DFT results

At the HSE06 hybrid DFT level, a B dopant on a C site paired with a Mg dopant on a Si site in 4H-carborundum (space group P63mc, hexagonal) (on the quasi-cubic site of C and the quasi-cubic site of Si, net spin 1 μB at charge -2 and 0 μB at charge -3) (remark: the pair isn't bound at some charges) shows a triple acceptor level (3-/2-) above E_v of 3.05 eV and a triple acceptor level (3-/2-) below E_c of 0.09 eV.